Calculated properties

* AlAu2Hf in Fm-3m, #225: LDA (remark: doubtful) ⟨vF⟩ 7.969 10⁵ m/s
* L12 In3Sc: PBE (remark: doubtful) ⟨vF⟩ 6.103 10⁵ m/s